Simulation summary

Cu2O4Si (I-42d, #122)
functional: WC
computed band gap: 0.00 eV